First-principles data

Experiment gives NiSi (Pnma) a work function of 4.82 eV. When an epsilon-FeSi-type nickel monosilicide(001) slab (d_slab = 8.9 Å) is calculated with DFT-PBE, the E_vac − EF is 4.85 eV.

When a (100)-oriented surface of palladium nickel germanide PdNiGe2 (Pmn2_1) (d_slab = 7.0 Å) is calculated with DFT-PBE, the E_vac − EF is 4.52 eV.